Calculated properties

formula & space group & case & functional & remark & isotropic ³¹P hyperfine coupling constant [MHz] & axial hyperfine parameter b of phosphorus-31 (with A∥ = a + 2b) [MHz] \\
\hline
zinc-blende GaP & F-43m & Mg on Ga's site next to a vacancy of P, charge +1, spin 1/2, about C3v symmetry, nucleus: P with 4 Ga at 2.36 Å, 5.77 Å from the atom with the most spin, mean of 6 alike & r²SCAN on HSE06 geometries & this charge is never the stable one; the isotropic part lacks core polarization & 14.4 & 1.43 \\